Simulation summary

the saddle point for the gas-phase Al(CH3)3 + H2O2 → Al(CH3)2(OOH) + CH4 protonolysis reaction (on the singlet surface) was studied in ωB97X-D3(BJ), where its imaginary frequency magnitude equals 1097 cm^-1, its bond length d_Al–H of the additional bond between the two reacting species equals 1.83 Å, its bond order (Mayer) of the additional Al···H bonding interaction between the reactants equals 0.12 and its total Hirshfeld charge of the reactant 1 fragment equals -0.01 e.